Computed values

Task: estimate the GGA-PBEsol result for TiAuZn4 in P6/mmm.
Answer: elastic constant C33 211.5 GPa, elastic constant C44 32.98 GPa, Drude plasma energy (mean over directions) 4.831 eV, Drude plasma energy (in the basal plane) 4.250 eV, Drude plasma energy (along c) 5.820 eV and resistivity times mean free path, ρλ (mean over directions) 11.34 10⁻¹⁶ Ω m²